DFT results

Within GGA-PBEsol, cubic K3Bi (space group Fm-3m) is found to have a bulk modulus of 13 GPa.

AsBMo2 (space group P-6m2) was studied in PET-OMAD-S (machine-learned potential), where its bulk modulus equals 222 GPa.

AlMoRu2 (space group Fm-3m) was studied in GGA-PBEsol, where its bulk modulus equals 266 GPa.

Within GGA-PBEsol, Lu2VPO8 (space group I-4m2) is found to have a bulk modulus of 150 GPa.